Y2Co3Ge [R-3m] was studied in DFT-r2SCAN, where its volume equals 15.5 Å³ per atom.
the scandium indium sulfide ScIn₂S₄ [Imma, No. 74] was studied in DFT-HSE06, where its density of states within about 0.4 eV of the Fermi level equals 0.348 states/eV per atom.
intermetallic CaLa₂Zn₃ [P4/mmm, No. 123] was studied in DFT-PBEsol, where its lowest optical phonon at the zone centre (negative if imaginary) equals 65.20 cm⁻¹.
Within DFT-r2SCAN, the lutetium gallium fluoride LuGaF₆ [R3̄, No. 148] (remark: without LO-TO splitting) is found to have a top optical phonon of 635 cm⁻¹.
intermetallic Y₄LaAl₅ [P4/mmm, No. 123] was studied in DFT (LDA), where its theoretical band gap equals 0.00 eV.
iron disilicide [Fm3̄m, No. 225] was studied in OFR2, where its energy of formation equals -0.22 eV per atom. Experimentally, FeSi2 (Cmce) has a formation enthalpy of -18.6 kcal/mol (298 K).
Within DFT-HSE06, MnAg3S4 [I-42m] is found to have a density of states within about 0.4 eV of the Fermi level of 0.388 states/eV per atom, a spin polarisation near the Fermi level of 85.32 % and a largest spin moment on one atom of 3.818 μB.
intermetallic MgZn₃Zr₄Rh₄ [I4mm, No. 107] (under uniaxial strain of -2.4% in the [001] direction) was studied in DFT-HSE06, where its theoretical band gap equals 0.00 eV.